tetragonal Hf4Bi7Sb [I-42m]
functional: DFT-PBEsol
volume: 25.9 Å³/atom

Cu2ZnIn2Se2S3 [Cm]
functional: DFT-PBEsol
K_0: 70 GPa

rhombohedral CaNiO3(11-20) slab [R-3c], 5.3-Å-thick slab
functional: hybrid DFT (HSE06)
remark: doubtful: it includes the strain energy of another functional's geometry
γ_surf: 0.86 J/m^2

NiCu7 [P2/m], neutral Cu vacancy (site 3 of 5), 32-atom cell
functional: DFT (r2SCAN)
average outward movement of the atoms coordinating the defect site: -0.025 Å
greatest distance moved by any host atom: 0.050 Å

monoclinic MgHgSe2(010) slab [Cm], 8.6-Å-thick slab
functional: hybrid DFT (HSE06)
average distance from each atom to its closest neighbor: 2.551 Å
distance between the top and bottom atomic planes of the slab: 6.968 Å
shortest interatomic contact: 2.510 Å

cubic PdSe2, Mg substitutional on Pd, sublattice concentration 1/8
functional: r2SCAN+SOC
remark: doubtful: it includes the strain energy of another functional's geometry
substitution energy E_sub: -1.65 eV

Ti2TaW2N5 [P3m1], P substituting for N (next to 3 Ta and 3 Ti), 1 in 20
functional: PET-MAD-S 1.6 (machine-learned potential)
substitution energy E_sub: 3.57 eV

Zr4VC2N3 [Imm2]
functional: SCAN+rVV10
density of states N(E) averaged over approximately E_F ± 0.4 eV: 0.389 states/eV per atom